Simulation summary

## Cs1 F3 Li2 in Cmc2_1, No. 36
r2SCAN meta-GGA results
magnetization M: 0.00 μ_B/atom